formula & space group & method & mean interlayer distance [Å] \\
\hline
WMoSTe$_{3}$ & Cm & PBE+D3(BJ) & 6.740 \\
Sn$_{2}$GeSe$_{6}$ & C2/m & r²SCAN+D3(BJ) & 6.215 \\